Calculated properties

formula, functional, estimated energy of Eu²⁺'s lowest 4f-5d absorption [eV]
grossular (Al2Ca3O12Si3), "r2SCAN+U ΔSCF, scaled to measurement", 1.92